Computed values

- CaZn<sub>10</sub>Al<sub>2</sub> (1 1 0) [Fmmm, #69]: r2SCAN meta-GGA surface energy 0.92 J/m2
- Ta<sub>5</sub>W<sub>4</sub> (1 1 0) [I4/mmm, #139]: r2SCAN+rVV10 surface energy 3.25 J/m2
- Y<sub>8</sub>C<sub>3</sub>O<sub>2</sub> (1 0 0) [C2/m, #12]: DFT-LDA surface energy 1.17 J/m2
- Ag<sub>16</sub>MgCd<sub>7</sub>Si<sub>8</sub>S<sub>32</sub> (1 1 0) [Cm, #8]: r2SCAN meta-GGA surface energy 0.28 J/m2
- Ta<sub>5</sub>W (3 1 0) [C2/m, #12]: r2SCAN+rVV10 surface energy 3.03 J/m2
- TiW<sub>3</sub> (1 1 2) [Immm, #71]: r2SCAN meta-GGA surface energy 3.08 J/m2
- RbBaAg<sub>2</sub>Te<sub>4</sub> (1 1 2) [I4mm, #107]: r2SCAN meta-GGA surface energy 0.32 J/m2
- CuCdAlTe<sub>3</sub> (1 1 0) [C222<sub>1</sub>, #20]: r2SCAN+rVV10 surface energy 0.52 J/m2